Computed values

Formula & Symmetry & Method & Magnetization M [Bohr magnetons per atom] \\
\hline
HgBe2S3 & Fdd2 & r²SCAN+rVV10 & 0.00 \\